Computed values

1. SnGe2SiO8 (P-1), +1% biaxial strain in the (001) plane: r²SCAN+rVV10 computed bandgap 2.4 eV
2. Sc2GaAlO6 (Cm), uniaxial [010] strain of -1%: HSE06 (remark: doubtful: the k-points may have missed a band edge, or a crossing of bands) computed bandgap 4.7 eV
3. Pb3AsPO8 (R3m): PBE0@PBE computed bandgap 5.2 eV
4. CaZrO3 (Pnma): PBE computed bandgap 2.4 eV
5. HfSiO4 (F-43m), uniaxial [111] strain of -3.6%, laterally clamped: GW (G₀W₀@PBE) computed bandgap 7.1 eV; vs experiment: unstrained HfSiO4 (amorphous): band gap = 6.0 eV
6. Zr2P2S (P63/mmc): PBEsol computed bandgap 0.0 eV
7. Ga3As2N, nanosheet: HSE03 computed bandgap 1.0 eV
8. Ta2Nb2WGe5 (R-3m): PBE computed bandgap 0.0 eV
9. PtCo2NiB4 (Pm), (100) in-plane biaxial strain of -1.5%: r2SCAN computed bandgap 0.0 eV
10. Li2TaNbO6 (R3), uniaxial [0001] strain of -3%, laterally clamped: HSE06@PBE computed bandgap 5.6 eV
11. NaAg3I4 (P-43m): PBEsol computed bandgap 1.7 eV
12. La2RuAlO6 (I4/m), +1.5% biaxial strain in the (001) plane: MS2 computed bandgap 0.0 eV
13. ZrSi2N4 (Pm): LDA computed bandgap 2.0 eV
14. ScYSi2O7 (C2), using the ScInSi2O7 cell parameters: PBE computed bandgap 4.8 eV
15. WS3 (Pm-3m), (001) in-plane biaxial strain of +4.5%, no out-of-plane cell relaxation: HSE06 computed bandgap 0.0 eV
16. TaNbO5 (Pm), (001) in-plane biaxial strain of +1.6%: HSE06 computed bandgap 2.9 eV
17. β1-NiZn, uniaxial [110] strain of +1%: PBEsol computed bandgap 0.0 eV
18. AgInSe2 (R-3m): r2SCAN computed bandgap 0.0 eV; vs experiment: AgInSe2 (chalcopyrite, I-42d): band gap = 1.24 eV (300 K)
19. FePdAs2Se2 (P21), at p = 10 GPa: PBE0 computed bandgap 1.8 eV
20. GaAl2PAs2 (P3m1), +2% biaxial strain in the (0001) plane, other dimensions held: TASK computed bandgap 2.2 eV
21. WTiCN (P-3m1), -1.5% biaxial strain in the (0001) plane: WC computed bandgap 0.0 eV
22. β-Ga2O3 (C2/m), uniaxial [100] strain of +1.5%: PBE computed bandgap 2.3 eV; vs experiment: unstrained Ga2O3 (C2/m): band gap = 4.7 eV (approximate value)
23. MnF2 (P42/mnm), on the lattice of NiF2: HSE06 computed bandgap 4.7 eV; vs experiment: unstrained MnF2 (rutile, P42/mnm): band gap = 9.0 eV
24. ordered In0.25Ga0.75Se (Cm), (100) in-plane biaxial strain of -0.8%: HSE06@PBE computed bandgap 1.6 eV